Calculated properties

orthorhombic Ag3NbS4 [Pmn2_1, No. 31] | r²SCAN shifted to the HSE06 gap | refractive index at long wavelengths 2.77 | electronic permittivity 7.66 | refractive index at 589 nm 3.27 | birefringence at long wavelengths 0.097 | birefringence at 589 nm 0.150 | onset of direct absorption at 1 per μm 2.42 eV
RbBBr4 [Cmcm] | r²SCAN+rVV10 shifted to the HSE06 gap | refractive index at long wavelengths 1.71 | electronic permittivity 2.93 | refractive index at 589 nm 1.74 | birefringence at long wavelengths 0.011 | birefringence at 589 nm 0.011 | Abbe number 40
CeSCl [P21/c] | r²SCAN+rVV10 shifted to the HSE06 gap | refractive index at long wavelengths 2.01 | electronic permittivity 4.05 | refractive index at 589 nm 2.06 | birefringence at long wavelengths 0.097 | birefringence at 589 nm 0.113 | Abbe number 25
monoclinic C6H14Mn2N2O10P2 [P2_1/c, No. 14] | r²SCAN+rVV10 shifted to the HSE06 gap | refractive index at long wavelengths 1.63 | electronic permittivity 2.66 | refractive index at 589 nm 1.65 | birefringence at long wavelengths 0.077 | birefringence at 589 nm 0.085 | Abbe number 52
hexagonal KCuSe [P6_3/mmc, No. 194] | r²SCAN shifted to the HSE06 gap | refractive index at long wavelengths 2.40 | electronic permittivity 5.78 | refractive index at 589 nm 2.52 | birefringence at long wavelengths 0.553 | birefringence at 589 nm 0.611 | onset of direct absorption at 1 per μm 1.35 eV
tetragonal PrGdZn2As2O2 [P4mm, No. 99] | r²SCAN shifted to the HSE06 gap | refractive index at long wavelengths 2.97 | electronic permittivity 8.84 | refractive index at 589 nm 3.31 | birefringence at long wavelengths 0.177 | birefringence at 589 nm 0.294 | onset of direct absorption at 1 per μm 2.63 eV
trigonal AsTeAt [P3m1, No. 156] | r²SCAN+rVV10 shifted to the HSE06 gap | refractive index at long wavelengths 4.39 | electronic permittivity 19.2 | refractive index at 589 nm 5.22 | birefringence at long wavelengths 0.522 | birefringence at 589 nm 0.306 | onset of direct absorption at 1 per μm 1.32 eV
tetragonal Rb4US5 [I4/m, No. 87] | r²SCAN shifted to the HSE06 gap+SOC | refractive index at long wavelengths 2.00 | electronic permittivity 3.99 | refractive index at 589 nm 2.49 | birefringence at long wavelengths 0.083 | birefringence at 589 nm 0.993 | onset of direct absorption at 1 per μm 2.03 eV
tetragonal Cs2SrH2Cl2 [I4/mmm, No. 139] | r²SCAN+rVV10 shifted to the HSE06 gap | refractive index at long wavelengths 1.65 | electronic permittivity 2.74 | refractive index at 589 nm 1.68 | birefringence at long wavelengths 0.012 | birefringence at 589 nm 0.013 | Abbe number 33
tetragonal BiInF4 [I4_1/amd, No. 141] | r²SCAN shifted to the HSE06 gap | refractive index at long wavelengths 1.96 | electronic permittivity 3.84 | refractive index at 589 nm 2.05 | birefringence at long wavelengths 0.020 | birefringence at 589 nm 0.035 | Abbe number 13
tetragonal Li2YPuF8 [I-4, No. 82] | r²SCAN shifted to the HSE06 gap | refractive index at long wavelengths 1.50 | electronic permittivity 2.25 | refractive index at 589 nm 1.51 | birefringence at long wavelengths 0.020 | birefringence at 589 nm 0.021 | Abbe number 91
tetragonal NaEuMo2O8 (sodium europium molybdate) [I-4, No. 82] | r²SCAN shifted to the HSE06 gap | refractive index at long wavelengths 2.03 | electronic permittivity 4.13 | refractive index at 589 nm 2.09 | birefringence at long wavelengths 0.057 | birefringence at 589 nm 0.067 | Abbe number 19
triclinic USeCl [P-1, No. 2] | r²SCAN+rVV10 shifted to the HSE06 gap | refractive index at long wavelengths 2.50 | electronic permittivity 6.24 | refractive index at 589 nm 2.88 | birefringence at long wavelengths 0.301 | birefringence at 589 nm 0.445 | onset of direct absorption at 1 per μm 1.73 eV
Ba3AsN [C2/m] | r²SCAN+rVV10 shifted to the HSE06 gap | refractive index at long wavelengths 2.89 | electronic permittivity 8.36 | refractive index at 589 nm 3.68 | birefringence at long wavelengths 0.294 | birefringence at 589 nm 0.602 | onset of direct absorption at 1 per μm 1.86 eV
triclinic Rb2CuCo3F12 [P-1, No. 2] | r²SCAN+U shifted to the HSE06 gap | refractive index at long wavelengths 1.69 | electronic permittivity 2.87 | birefringence at long wavelengths 0.246 | birefringence at 589 nm 0.988 | onset of direct absorption at 1 per μm 1.55 eV | calculated onset above band gap 0.01 eV
triclinic Ce2Ge3O9 [P-1, No. 2] | r²SCAN+U shifted to the HSE06 gap | refractive index at long wavelengths 1.90 | electronic permittivity 3.60 | refractive index at 589 nm 1.92 | birefringence at long wavelengths 0.048 | birefringence at 589 nm 0.049 | Abbe number 48
monoclinic La3WO7 [P2_1/m, No. 11] | r²SCAN+U shifted to the HSE06 gap | refractive index at long wavelengths 2.20 | electronic permittivity 4.84 | refractive index at 589 nm 2.30 | birefringence at long wavelengths 0.055 | birefringence at 589 nm 0.185 | onset of direct absorption at 1 per μm 2.26 eV
monoclinic RbIn2MoF8 [C2/m, No. 12] | r²SCAN+U shifted to the HSE06 gap | refractive index at long wavelengths 1.70 | electronic permittivity 2.90 | refractive index at 589 nm 1.81 | birefringence at long wavelengths 0.266 | birefringence at 589 nm 0.478 | onset of direct absorption at 1 per μm 2.53 eV
monoclinic CaWN3 [C2/m, No. 12] | r²SCAN shifted to the HSE06 gap | refractive index at long wavelengths 2.61 | electronic permittivity 6.79 | refractive index at 589 nm 2.89 | birefringence at long wavelengths 0.403 | birefringence at 589 nm 0.766 | onset of direct absorption at 1 per μm 2.45 eV
triclinic RbFeSbF6 [P1, No. 1] | r²SCAN+U shifted to the HSE06 gap | refractive index at long wavelengths 1.58 | electronic permittivity 2.49 | refractive index at 589 nm 1.60 | birefringence at long wavelengths 0.075 | birefringence at 589 nm 0.082 | Abbe number 37
SrPtBr4 [I-4m2] | r²SCAN+rVV10 shifted to the HSE06 gap | refractive index at long wavelengths 1.95 | electronic permittivity 3.80 | refractive index at 589 nm 2.01 | birefringence at long wavelengths 0.266 | birefringence at 589 nm 0.303 | onset of direct absorption at 1 per μm 3.34 eV
orthorhombic Li2CuCl3 [Imm2, No. 44] | r²SCAN shifted to the HSE06 gap | refractive index at long wavelengths 1.69 | electronic permittivity 2.86 | refractive index at 589 nm 1.71 | birefringence at long wavelengths 0.014 | birefringence at 589 nm 0.017 | Abbe number 41
CaBi2Ta2O9 [C2/m] | r²SCAN shifted to the HSE06 gap | refractive index at long wavelengths 2.20 | electronic permittivity 4.82 | refractive index at 589 nm 2.26 | birefringence at long wavelengths 0.102 | birefringence at 589 nm 0.117 | Abbe number 26
monoclinic Ca2YbRuO6 [P2_1/c, No. 14] | r²SCAN shifted to the HSE06 gap | refractive index at long wavelengths 2.24 | electronic permittivity 5.02 | refractive index at 589 nm 2.37 | birefringence at long wavelengths 0.029 | birefringence at 589 nm 0.045 | onset of direct absorption at 1 per μm 2.72 eV